First-principles data

PBE0 run on Rb2Li2Zn2Te3S [No. 5] (remark: doubtful: it includes the strain energy of another functional's geometry) finished: mixing energy relative to RbLiZnTe2 and RbLiZnS2 in the I-4m2 structure = 18.93 meV per atom